CuIrBa2 [R3m] by r²SCAN => electron-phonon resistivity at 300 K 22 μΩ-cm
Ag3SiF7 [Cm], holes by r2SCAN with spin–orbit coupling (remark: The undoped crystal's own electrons and holes change the coefficient by 10 μV/K or more up to 10¹⁸ per cm³ at 900 K, and the second set's often at heavier doping and lower temperature too. Those values hang on the gap, and on giving electrons and holes the same relaxation time. r2SCAN usually makes a gap too narrow. HSE06 gives these bands a gap of 2.96 eV; The holes are so heavy that they may hop rather than move in bands, which the calculation assumes) => S (300 K, doping 1e+18 cm⁻³) 740 uV/K, S (300 K, doping 1e+19 cm⁻³) 542 uV/K, S (300 K, doping 1e+20 cm⁻³) 345 uV/K, S (300 K, doping 1e+21 cm⁻³) 158 uV/K
Zn4KSb3O12 [R3] by r²SCAN => convex hull distance ΔE_hull 0.0 meV/atom, E_coh 4.10 eV per atom, mass per unit volume 5.69 g/cm³, formation enthalpy with spin-orbit coupling -1.674 eV per atom
Ag3BO3 [R-3c] by r²SCAN => minimum boron–oxygen bond distance d_min 1.38 Å, minimum silver–oxygen bond distance d_min 2.13 Å
MgB2C2 [Cmce], at 300 kelvin by r²SCAN => single-grain lattice thermal conductivity κ_l (a axis, 100 nm grain) 23 W/(m K), lattice thermal conductivity along the b axis within a single 100 nm grain 25 W/(m K), κ_L along c in a single 100 nm grain 7.0 W/(m K)
AgGeSbO5 [C2/c], at 600 kelvin by r²SCAN => ω at 50% κ_ph accumulation 84 cm-1, ω at 90% κ_ph accumulation 385 cm-1
Tl4O3 [P2_1/m], p-type conduction by HSE06 with spin–orbit coupling => S (300 K, doping 1e+18 cm⁻³) 509 uV/K, S (300 K, doping 1e+19 cm⁻³) 314 uV/K, S (300 K, doping 1e+20 cm⁻³) 147 uV/K, S (300 K, doping 1e+21 cm⁻³) 64 uV/K
SrCa3Ti4O12 [Pm], electrons by HSE06 with spin–orbit coupling => S (600 K, doping 1e+18 cm⁻³) -704 uV/K, S (600 K, doping 1e+19 cm⁻³) -506 uV/K, S (600 K, doping 1e+20 cm⁻³) -312 uV/K, S (600 K, doping 1e+21 cm⁻³) -141 uV/K
r-BN, conduction electrons by r2SCAN with spin–orbit coupling => S (300 K, doping 1e+18 cm⁻³) -556 uV/K, S (300 K, doping 1e+19 cm⁻³) -359 uV/K, S (300 K, doping 1e+20 cm⁻³) -174 uV/K, S (300 K, doping 1e+21 cm⁻³) -51 uV/K
TaScMg2O6 [R3], at 300 kelvin by r²SCAN => ω at 50% κ_ph accumulation 70 cm-1, ω at 90% κ_ph accumulation 169 cm-1
MgBaTe2O7 [Ama2] by r²SCAN (remark: signs depend on the cell's orientation) => piezo constant e15 0.19 C/m2, piezo constant e24 -0.12 C/m2, piezo constant e31 -0.28 C/m2, piezo constant e32 -0.06 C/m2, piezo constant e33 0.86 C/m2
ordered W0.25Mo0.75Se2 [P-6m2] by r2SCAN and r2SCAN+rVV10 => static k value 13
α-CoV2O6 [C2/m] by HSE => optical dielectric constant 5.04, refraction index 2.24, n_max − n_min 0.192, normal-incidence reflectance below the band gap 0.147, electronic polarizability volume 13.8 Å³ per formula unit
VTi2O4 [Fdd2] by r2SCAN+U => heat capacity per unit mass at constant volume and 298 K 0.633 kJ/(kg K)
KGdCO3F2 [Fddd] by r2SCAN and HSE06 => highest polar LO phonon frequency 1536 cm-1
ordered Hf0.875Zr0.125O2 [P1] by r²SCAN (remark: signs depend on the cell's orientation) => piezo constant e31 0.01 C/m2, piezo constant e32 0.03 C/m2, piezo constant e33 0.01 C/m2, piezo constant e34 0.21 C/m2, piezo constant e35 -0.20 C/m2, piezo constant e36 -0.01 C/m2
Ba6As3O [Cmc21], at 300 K by r2SCAN+rVV10 => frequency ω at which the normalized cumulative κ_L of 100 nm grains reaches 50% 26 cm-1, frequency ω at which the normalized cumulative κ_L of 100 nm grains reaches 90% 67 cm-1
Al2MgTe2Se2 [P1], at 300 kelvin by r2SCAN+rVV10 => frequency ω at which the normalized cumulative κ_L of 100 nm grains reaches 50% 47 cm-1, frequency ω at which the normalized cumulative κ_L of 100 nm grains reaches 90% 100 cm-1
ZnLiBO3 [P-1] by r²SCAN => wavenumber of the most intense infrared band 1255 cm-1, IR intensity of the most intense mode 1223 km/mol, sum of IR intensities 4019 km/mol, highest polar LO phonon frequency 1398 cm-1
RbHSeO4 [P1] by r²SCAN => static k value 6
weberite-type Ag2Te2O7 by r2SCAN with spin–orbit coupling (remark: The undoped crystal's own electrons and holes change the coefficient by 10 μV/K or more up to 10²¹ per cm³ at 300 K, up to 10²¹ at 600 K and up to 10²¹ at 900 K, and the second set's often at heavier doping and lower temperature too. Those values, of which some even have their sign reversed, hang on the overlap, and on giving electrons and holes the same relaxation time. r2SCAN can close a real gap. HSE06 gives these bands a gap of 0.65 eV; The holes are so heavy that they may hop rather than move in bands, which the calculation assumes) => undoped c-axis Seebeck coefficient at 300 K -56 uV/K, undoped c-axis Seebeck coefficient at 600 K -79 uV/K, undoped c-axis Seebeck coefficient at 900 K -84 uV/K
La2O5C [C2/c], conduction electrons by HSE06 with spin–orbit coupling => S (300 K, doping 1e+18 cm⁻³) -576 uV/K, S (300 K, doping 1e+19 cm⁻³) -379 uV/K, S (300 K, doping 1e+20 cm⁻³) -193 uV/K, S (300 K, doping 1e+21 cm⁻³) -56 uV/K
VTa9O25 [I-4] by r²SCAN => average Ta vibrational frequency ω_av 187 cm-1, average V vibrational frequency ω_av 420 cm-1, average O vibrational frequency ω_av 443 cm-1
double perovskite UNiSr2O6 by r2SCAN+U and HSE06 => wavenumber of the most intense infrared band 546 cm-1, IR intensity of the most intense mode 1483 km/mol, sum of IR intensities 7557 km/mol, highest polar LO phonon frequency 692 cm-1